Compound & Space group & Case & Functional & Substitution energy [eV] \\
\hline
ordered W0.5Mo0.5O3 & P4mm & tantalum-on-molybdenum substitution, 1 in 4 & PBE & -1.35 \\
PtBiTe & P213 & Se substituting for Te, 1 in 8 & PBEsol & 0.07 \\